crystal  symmetry  system  functional  remark  formation energy [eV]
Pb8SSe3Te4  C2/m  neutral Te vacancy (site 1 of 2), 32-atom cell, from the pure elements  GGA-PBE  doubtful: it includes the strain energy of another functional's geometry  1.75